DFT results

r2SCAN run on monoclinic Ca3Mg2Ga4 in #12 finished: formation energy = -0.42 eV/atom
r2SCAN+rVV10 run on orthorhombic Sr2ZnAs2 in #72 finished: formation energy = -1.16 eV/atom
r2SCAN run on tetragonal Zr3Ge in #86 finished: formation energy = -0.60 eV/atom
r2SCAN+rVV10 run on SrIn2PaI8 in P2/m finished: formation energy = -1.07 eV/atom
r2SCAN run on tetragonal Y3Rh4Zn in #123 finished: formation energy = -0.74 eV/atom
r2SCAN run on orthorhombic Mn3Rh13 in #38 finished: formation energy = -0.16 eV/atom
r2SCAN run on tetragonal Ag3Zn12Ga in #123 finished: formation energy = 0.03 eV/atom
r2SCAN run on tetragonal Cu2FeSiSe4 in #121 finished: formation energy = -0.38 eV/atom
r2SCAN+rVV10 run on NaSn3SbTe5 in R3m finished: formation energy = -0.38 eV/atom
r2SCAN run on monoclinic KCrUO6(NO3) in #14 finished: formation energy = -1.96 eV/atom
r2SCAN run on trigonal HfMnSb2 in #164 finished: formation energy = -0.44 eV/atom
r2SCAN run on monoclinic Rh4PdPt3 in #12 finished: formation energy = 0.01 eV/atom